DFT results

* amorphous In-Ga-Zn oxide (In:Ga:Zn = 2:3:1), 36 Ga atoms, defect-free, quenched sample 5: HSE06 on r2SCAN geometries (remark: such values missed their lab check; a learned potential made the glass) avg. ⁷¹Ga QCC magnitude (C_Q, all sites) 15.3 MHz, average magnitude of C_Q(⁷¹Ga) for the 23 Ga atoms bonded to 4 O 15.1 MHz, average magnitude of C_Q(⁷¹Ga) for the 13 Ga atoms bonded to 5 O 15.6 MHz
* amorphous Ga-Zn oxide (Ga:Zn = 1:5), 12 Ga atoms, defect-free, quenched sample 6: r²SCAN (remark: such values missed their lab check; a learned potential made the glass) avg. ⁷¹Ga QCC magnitude (C_Q, all sites) 13.6 MHz, average magnitude of C_Q(⁷¹Ga) for the 8 Ga atoms bonded to 4 O 13.4 MHz, average magnitude of C_Q(⁷¹Ga) for the 4 Ga atoms bonded to 5 O 14.0 MHz
* amorphous indium gallium zinc oxide with an atomic ratio of In:Ga:Zn = 2:1:3, 12 Ga atoms, defect-free, melt-quenched sample 5: HSE06 on r2SCAN geometries (remark: such values missed their lab check; a learned potential made the glass) avg. ⁷¹Ga QCC magnitude (C_Q, all sites) 17.4 MHz, average magnitude of C_Q(⁷¹Ga) for the 9 Ga atoms bonded to 4 O 17.2 MHz, average magnitude of C_Q(⁷¹Ga) for the 3 Ga atoms bonded to 5 O 18.0 MHz
* a-InGaO (In:Ga = 1:1), 36 Ga atoms, defect-free, melt-quenched sample 6: HSE06 on r2SCAN geometries (remark: such values missed their lab check; a learned potential made the glass) avg. ⁷¹Ga QCC magnitude (C_Q, all sites) 18.2 MHz, average magnitude of C_Q(⁷¹Ga) for the 17 Ga atoms bonded to 4 O 17.6 MHz, average magnitude of C_Q(⁷¹Ga) for the 17 Ga atoms bonded to 5 O 18.6 MHz
* amorphous indium gallium zinc oxide with an atomic ratio of In:Ga:Zn = 3:1:1, 14 Ga atoms, defect-free, melt-quenched sample 6: r²SCAN (remark: such values missed their lab check; a learned potential made the glass) avg. ⁷¹Ga QCC magnitude (C_Q, all sites) 15.9 MHz, average magnitude of C_Q(⁷¹Ga) for the 10 Ga atoms bonded to 4 O 16.1 MHz, average magnitude of C_Q(⁷¹Ga) for the 4 Ga atoms bonded to 5 O 15.3 MHz